Simulation summary

1. In-Ga-O in the amorphous phase (In:Ga at. ratio 1:2), O atom (bonded to 3 In and 1 Ga; 3.44 Å from the defect) at an O vacancy (charge +2; the missing O was bonded to 2 In and 1 Ga; nearest metals Ga at 2.1 Å, In at 2.4 Å, In at 2.7 Å, Ga at 3.0 Å and Ga at 3.4 Å): DFT-r2SCAN (remark: not checked against measurements; a learned potential made the glass; without the cell's charged background, about 0.2 eV higher per unit of positive charge; with the core hole its sign may differ) O 1s binding energy shift in the initial-state approximation, relative to the O mean in the pristine film 0.48 eV, initial-state chemical shift of the O 1s XPS binding energy from the same atom's defect-free value 0.18 eV
2. RuCp2 adsorbed on bare Si0.5Ge0.5(100), with buckled dimers (p(2×2)), coverage 0.82 per nm², intact: HSE06-D3//r2SCAN+rVV10 (remark: the same calculation in r2SCAN+rVV10 missed its lab check; partly dissociated, with a bond stretched by over 18%; one random arrangement of the alloy) binding energy to the surface (negative if bound) -1.82 eV
3. gaseous As(CF3)3, name: tris(trifluoromethyl)arsine: binary-encounter-Bethe (BEB) theory on Hartree-Fock orbitals with an ωB97M-V threshold (remark: not checked against measurements) total electron impact ionisation cross-section at 100 eV 14.5 Å², total electron impact ionisation cross-section at 200 eV 13.6 Å², total electron impact ionisation cross-section at 500 eV 9.12 Å², total electron impact ionisation cross-section at 1000 eV 5.85 Å²
4. melt-quenched amorphous InGaZnO4 (quench rate 3 K/ps), O atom (of a hydroxyl; neighbours Zn at 1.93 Å (which has 4 O), Zn at 2.04 Å (4 O), In at 2.23 Å (6 O); H at 0.999 Å; 1.0 Å from the defect) at interstitial H (charge -1; as a hydroxyl; nearest metals Ga at 2.3 Å, Zn at 2.5 Å, Zn at 2.6 Å, In at 3.0 Å and Zn at 3.1 Å): DFT-r2SCAN (remark: such values missed their lab check; a learned potential made the glass; it may ionize in a larger cell; metals trap two of the electrons, and in HSE06 such forms are almost never as stable as charge +1) C_Q (e²qQ/h) of ¹⁷O -4.47 MHz, quadrupolar asymmetry parameter ηQ 0.24
5. polar orthorhombic (Pca21) Hf0.5Zr0.5O2 with Ni on 9.38% of the cation sites and compensating vacancies on 4.69% of the O sites, unstressed, disorder represented by a single Zr15Hf14Ni3O61 quasirandom cell: DFT-r2SCAN (remark: not checked against measurements) unit-cell dimension a 5.228 Å, cell parameter b 5.047 Å, c 5.079 Å
6. Y_ad on free-standing ML 2H-MoSe2: DFT-HSE06 (remark: the same atoms are lower as another defect; such sites, shapes and spins missed their lab check) h_Y above the outer atomic plane (q = -1) 1.89 Å, Bader charge of the Y atom in charge state -1 1.11 e
7. amorphous indium gallium zinc oxide with an atomic ratio of In:Ga:Zn = 2:3:1, O atom (bonded to 3 In and 1 Zn; 2.81 Å from the defect) at an O vacancy holding two H (charge 0; as two H on metals; the missing O was bonded to 2 In, 1 Ga and 1 Zn; nearest metals In at 1.8 Å, Ga at 2.1 Å, Zn at 2.4 Å, In at 2.4 Å and In at 3.4 Å): LAK on r2SCAN geometries (remark: such values missed their lab check; a learned potential made the glass; the sign means little, as η is near 1) C_Q (e²qQ/h) of ¹⁷O -2.83 MHz
8. GeI2⁺ + Br dissociation pathway of isolated GeBrI2⁺: ωB97M-V//ωB97X-D3(BJ) (remark: not checked against measurements) dissociation energy at 0 K 2.75 eV
9. amorphous indium gallium zinc oxide with an atomic ratio of In:Ga:Zn = 1:1:2, Zn atom (bonded to 4 O at 1.87 to 2.15 Å), sample 2, generated by quenching, no defect introduced: LAK on r2SCAN geometries (remark: such values missed their lab check; a learned potential made the glass) ⁶⁷Zn C_Q -29.4 MHz
10. polar-oriented GaN with SiO2 overlayers, N atom (bonded to 4 Ga at 1.94 to 2.05 Å; 2.0 Å from the defect's centre; 1.2 Å into the GaN from the interface at the Ga face (0001) of GaN) at a Ga dangling bond (backed by three N) (charge 0; spin moment 1 μB; 0.6 Å into the GaN from the interface at the Ga face (0001) of GaN) in a stack: PBEsol ΔSCF on HSE06 geometries (remark: atoms' shifts narrowly missed their lab check; one small model of the interface) nitrogen 1s chemical shift excluding final-state screening, referred to the average photoemission line inside the GaN without the defect 0.34 eV, N 1s core-level shift due to final-state screening, measured from the interior average of the GaN with the defect absent -0.24 eV
11. polar orthorhombic (Pca21) ZrO2 with Mg on 3.12% of the cation sites and compensating vacancies on 1.56% of the O sites, (001) film with εxx = εyy = -1% in the film plane, one quasirandom Zr31MgO63 supercell, monodomain, index 1 for the long axis, index 3 for the polarization direction relative to fluorite: r2SCAN+rVV10 frozen-ion piezoelectric constant e33 0.64 C/m², internal-strain part of the piezoelectric stress constant e33 -1.76 C/m², clamped-ion elastic modulus C33 426 GPa
12. clean (110) surface of molybdenum, reaction [C6H5N]H* + Hf(NMe2)4 → [C6H5N]Hf(NMe2)3* + HNMe2 (Hf(NMe2)4 = tetrakis(dimethylamido)hafnium) at a full inhibitor layer of aniline (bound by aniline → C6H6N* + ½ H2; 2.6 per nm²), supercell area 1.54 nm², p_gas = 10 Pa: transition-state theory on optB88-vdW//r2SCAN+rVV10 (remark: not checked against measurements; with estimated vibrations) log10 of the site-normalized net reaction rate in s⁻¹ at 150 °C, with competing channels neglected -11.1, log10 of the site-normalized net reaction rate in s⁻¹ at 250 °C, with competing channels neglected -10.2, log10 of the site-normalized net reaction rate in s⁻¹ at 350 °C, with competing channels neglected -9.5
13. 3-layer stack of MoSi2N4 in AbBcBbA BcCaCcB AbBcBbA stacking, atomic planes listed from the bottom, A/B/C for anions and a/b/c for cations: HSE06 on r2SCAN+rVV10 geometries (remark: not checked against measurements) valence-band maximum (VBM) at Γ vs. vacuum above the slab -5.853 eV, contribution of layer 1 from the bottom to the valence band maximum 42 %, contribution of layer 2 from the bottom to the valence band maximum 16 %, contribution of layer 3 from the bottom to the valence band maximum 42 %, E_CBM(K) − E_vac (top side) -3.619 eV, fraction of the CBM probability density in layer 1 from the bottom 0.00 %
14. t-phase Hf0.5Zr0.5O2 (P42/nmc) with 12.5% Bi (cation-site basis) and 3.12% compensating O vacancies (O-site basis), unstressed, disorder represented by a single Hf14Zr14Bi4O62 quasirandom cell: r2SCAN+rVV10 (remark: the tetragonal cell is distorted, and is tetragonal only on average) ρ 8.491 g/cm^3, effective polar optical phonon frequency 229 cm⁻¹
15. zinc-blende BP (F-43m), Al on B's site: DFT-HSE06 nearest-neighbour Al–P distance, charge state 0 2.18 Å, off-center distance of the Al dopant, charge state 0 0.01 Å
16. amorphous SiO2 with 4.1 OH/nm², HfCl4 adsorbed on a full inhibitor layer of butylphosphonic acid (bound by BuPO3H2 + OH* → PC4H10O3* + H2O; 3.4 per nm²), supercell area 1.45 nm², p_gas = 10 Pa: transition-state theory on optB88-vdW//r2SCAN+rVV10 (remark: not checked against measurements; one patch of a glass that a learned potential made; the slab has a lower form; with estimated vibrations) log10 θeq of the intact molecule at 250 °C, neglecting reactions 0.0
17. gallium mononitride, Rh interstitial, net magnetization 1 μB (q = 0), 0 μB (q = -1), metastable geometry for q = 0: DFT-r2SCAN (remark: this method missed its lab check) trap level Et − Ev (0/-) 1.96 eV, trap depth Ec − Et (0/-) 0.40 eV
18. polar orthorhombic (Pca21) ZrO2 with Gd on 6.25% of the cation sites and compensating vacancies on 1.56% of the O sites, cell relaxed to zero stress, single Zr30Gd2O63 SQS, all units switched together via the tetragonal structure: DFT-PBEsol (remark: not checked against measurements) energy barrier to polarisation reversal, ΔEb 27.9 meV per formula unit, E_reversed − E_initial (dopants fixed in place) 14.2 meV per formula unit, Ps along c (ΔP/2) 48.6 μC/cm2
19. bulk GaAs (F-43m) in which Mg substitutes for 6.25% of the Ga (N_Mg = 1.4×10²¹ cm⁻³), periodically repeated neutral dopants, lattice constants fixed at the undoped r2SCAN values: DFT-r2SCAN mean linear strain ε_lin if the fixed-cell constraint were released 0.311 %, dopant-induced linear strain normalized to dopant density 2.27 Å³
20. amorphous WO3 with 4.1 OH per nm² (a model of tungsten's native oxide), tetrakis(dimethylamido)hafnium adsorbed on a full inhibitor layer of (dimethylamino)trimethylsilane (bound by SiMe3(NMe2) + H* → SiC3H9* + C2H7N; 2.7 per nm²), less one molecule per cell,, 1.46 nm² cell, gas at 10 Pa: transition-state theory on rev-vdW-DF2//r2SCAN+rVV10 (remark: not checked against measurements; one patch of a glass that a learned potential made; with estimated vibrations) log10 θeq of the intact molecule at 250 °C, neglecting reactions -9.8
21. the gas-phase dissociative electron attachment e⁻ + InH(OiPr) → In(OiPr) + H⁻: ωB97M-V//ωB97X-D3(BJ) (remark: not checked against measurements) thermodynamic threshold (T = 0 K) 0.14 eV
22. 4H-carborundum, P substitutional on Si, polytype 4H, cubic (k) Si site, charge state +1, N_def = 1E20 cm^-3, carrier scattering of phonons omitted: HSE06 (partly with r2SCAN force constants) + T-matrix and Boltzmann transport (remark: the same calculation in r2SCAN missed its lab check on dopants that give free carriers; the defect's scattering is probably a little low) defect contribution to the mean phonon scattering rate at 2 THz 0.0042 ns⁻¹, defect contribution to the mean phonon scattering rate at 3 THz 0.022 ns⁻¹, defect contribution to the mean phonon scattering rate at 4 THz 0.072 ns⁻¹, defect contribution to the mean phonon scattering rate at 6 THz 0.49 ns⁻¹, defect contribution to the mean phonon scattering rate at 8 THz 2.8 ns⁻¹, defect contribution to the mean phonon scattering rate at 12 THz 5.9 ns⁻¹
23. Si-C bond breaking by the HF/H3O⁺ pair in the water-solvated Si(OH)3-CH3 cluster model of a low-dielectric-constant organosilicate, 3 additional explicit water molecules, 1 M preassociated etchant, associative pathway: LC-ωPBE-D3(BJ)/SMD//B3LYP-D4 (remark: this method missed its lab check) ΔG of the reactant complex vs. separated reactants (25 °C) 23.0 kJ mol⁻¹, G_rel of the 1st TS (Si–F formation with 3-fold H transfer, 25 °C, separated reactants as reference) 69.1 kJ mol⁻¹, G_rel of the intermediate (adduct, 25 °C, separated reactants as reference) 24.3 kJ mol⁻¹, Gibbs free energy of TS2 (Si–C bond cleavage with 2 H transfers) relative to the separated reactants at 25 °C 160.4 kJ mol⁻¹, ΔG of the product complex vs. separated reactants (25 °C) -78.1 kJ mol⁻¹
24. an isolated pair of neutral C and Re atoms, lowest electronic state found, relative to the separate atoms: scalar-relativistic ωB97M-V (remark: not checked against measurements; lacks spin-orbit coupling, which matters here) two-body interaction energy at 0.8 Å separation 124.5 eV, two-body interaction energy at 0.9 Å separation 70.67 eV, two-body interaction energy at 1 Å separation 38.86 eV, two-body interaction energy at 1.1 Å separation 19.86 eV, two-body interaction energy at 1.2 Å separation 8.515 eV, two-body interaction energy at 1.3 Å separation 1.780 eV
25. β-trisilicon tetranitride, P substitutional on Si, defect charge -1, off-center P resembling an interstitial next to a vacancy, scattering by free carriers excluded, 1e20 defects per cm³: PBEsol (partly with r2SCAN force constants) + T-matrix and Boltzmann transport (remark: the same calculation in r2SCAN missed its lab check on dopants that give free carriers; the defect's scattering is probably a little low; this method makes the pure crystal's conductivity far too high) mean phonon-defect scattering rate at 2 THz (force-constant perturbation only) 0.78 ns⁻¹, mean phonon-defect scattering rate at 3 THz (force-constant perturbation only) 7.5 ns⁻¹, mean phonon-defect scattering rate at 4 THz (force-constant perturbation only) 10 ns⁻¹, mean phonon-defect scattering rate at 6 THz (force-constant perturbation only) 120 ns⁻¹, mean phonon-defect scattering rate at 8 THz (force-constant perturbation only) 130 ns⁻¹, mean phonon-defect scattering rate at 12 THz (force-constant perturbation only) 120 ns⁻¹
26. monoclinic hafnium dioxide, Si substitutional on Hf neighboring a Ca substitutional on Hf, C1 geometry, q = -2: RPBE at r2SCAN's lattice (remark: the structure may be metastable in r2SCAN) average distance between the defect Si atom and 3 neighboring O atoms 1.662 Å
27. the (112)[1-10] symmetric tilt grain boundary in rutile TiO2: DFT-PBEsol (remark: not checked against measurements; may depend on the cell's size; the cut leaves faces that lie above the crystal's plain ones) W_sep (work of separation) 2.24 J/m^2
28. clean Si(001)-2×1, calculated in a cell of four dimers, reaction Ge2H6(g) → GeH3* + GeH3* (dissociative adsorption; the two halves go to facing atoms of two dimer rows) at whichever two nearby dimer atoms give the lowest path (bare Si and bare Si), 1.18 nm² cell: r2SCAN+rVV10 (remark: not checked against measurements) precursor-state adsorption energy before reaction (negative = bound) -0.71 eV, ΔE_rxn from the separated reactants to the product, at the most favourable site found -2.58 eV
29. amorphous indium gallium zinc oxide with an atomic ratio of In:Ga:Zn = 5:1:6, Zn atom (bonded to 5 O at 1.95 to 2.34 Å), sample 1, generated by quenching, no defect introduced: LAK on r2SCAN geometries (remark: such values missed their lab check; a learned potential made the glass) ⁶⁷Zn C_Q -20.7 MHz
30. MoS2 (monolayer), one impact of a neutral 15 eV Ar atom, incident along the normal, aimed at a point 0.1 Å from the highest Mo atom, on a line that passes 1.77 Å from S at the top and 1.80 Å from S at the top, slab at 0 K, depths below the host's highest atom, negative above it: r2SCAN molecular dynamics (remark: one trajectory, not a mean) slab kinetic energy at 75.4 fs 3.35 eV, slab kinetic energy at 93.7 fs 2.99 eV, slab kinetic energy at 109.1 fs 6.18 eV, slab kinetic energy at 123.8 fs 7.19 eV, slab kinetic energy at 166.7 fs 5.04 eV, slab kinetic energy at 377.2 fs 4.00 eV
31. tetraboron carbide (Cm), O substitutional on C, site 2a, first coordination shell 4 × B, average site–B distance 1.56 Å: r2SCAN with HSE06 band edges zero-phonon line for electron capture in charge state +2 2.83 eV, relaxation energy for electron capture in charge state +2 0.62 eV, mean energy of the phonons coupled to electron capture by a center of charge +2 45 meV, classical energy barrier to non-radiative electron capture by the defect in charge state +2 1.97 eV, emission bandwidth at room temperature for electron capture by a center of charge +2 0.47 eV
32. Ni3Sb (Pmmn), crystal structure from r2SCAN, cell edges a, c, b in order of increasing length: PBEsol + Boltzmann transport with a constant mean free path (remark: not checked against measurements) three-axis-averaged transverse orbital Δρ/ρ(0) at Bℓ = 100 T nm (ℓ the mean free path) 1.3 %, three-axis-averaged transverse orbital Δρ/ρ(0) at Bℓ = 1000 T nm (ℓ the mean free path) 33 %, orbital contribution to the longitudinal magnetoresistance at Bλ = 100 T nm, averaged over x, y and z 0.81 %, orbital contribution to the longitudinal magnetoresistance at Bλ = 1000 T nm, averaged over x, y and z 17 %